Simulation summary

1. TlH (thallium hydride), nanosheet: HSE03 electron affinity 3.94 eV